At the r2SCAN meta-GGA level, Be2GaPN4 in No. 7 shows a calculated band gap of 5.6 eV.
According to band alignment in G0W0 (on r2SCAN's bands), the (001) surface plane of ordered Sr0.5Ca1.5O3 in No. 129 (remark: the crystal distorts in a learned potential) has an ionisation energy by G0W0 at the most stable face of 6.67 eV and an electron affinity by G0W0 at the most stable face of 0.92 eV.
At the r2SCAN meta-GGA level, Ni2Zn3Si in No. 227 (elements: metals) shows an energy of the cheapest swap of two unlike atoms of 1.09 eV.
At the r2SCAN meta-GGA level, the (100) surface plane of Co3Ni2Ir in No. 38 (slab: large) shows an adsorption energy of H2O by r2SCAN of -0.49 eV.
At the r2SCAN meta-GGA level, the (201) surface plane of PtAlSi in No. 131 shows a surface energy of 1.4 J/m2.
According to r2SCAN meta-GGA, the (311) surface of MgZrRu2 in Fm-3m has a surface energy of 2.0 J/m2.
According to r2SCAN+rVV10, CsPd3Rh3Te12 in No. 162 has a volume of 27 Å³/atom.
At the the study of adsorption in HSE06+D4 (starting from r2SCAN's structures) level, the (010) surface plane of SmTiO2N in No. 7 shows an adsorption energy of CO by HSE06+D4 of -1.29 eV.
At the r2SCAN+U (on a learned potential's structures, which DFT didn't relax again where its forces were small, with any size correction from that potential's own relaxations) level, LuV2O6 in No. 2 (remark: here with no correction for the supercell's size) shows a migration barrier for O by vacancies in all three directions of 1.40 eV.
According to HSE06+D3, Li2Cd2S3 in No. 166 has a calculated band gap of 2.9 eV.
At the HSE06 hybrid DFT level, Rb2ScHfO3N in No. 25 shows a calculated least direct gap of 3.92 eV.
At the a search for hops corrected in HSE06 (with a learned potential, which alone relaxed some or all structures) level, LiTa(BO3)2 in R-3 (ion: Cu, by: interstitial, directions: 1) shows a migration barrier for interstitial Cu along the easiest path, by HSE06 of 0.78 eV.
At the r2SCAN+rVV10 level, NaSr4Ni6Zn2Si in No. 164 shows a density of 4.58 g/cm³, an energy above competing phases of 20 meV/atom, a cohesive energy of 3.54 eV/atom and a states at Fermi level of 0.55 per eV per atom.
According to r2SCAN meta-GGA, the (130) surface of W2Al3Si in C2221 has a work function of 4.4 eV.
At the r2SCAN+rVV10 level, the (101) surface plane of K7BaSbTe3 in No. 71 shows a semilocal ionisation energy of 2.53 eV and a semilocal electron affinity of 1.26 eV.
At the r2SCAN meta-GGA level, TiMo2Au in No. 123 shows a volume of 16 Å³/atom.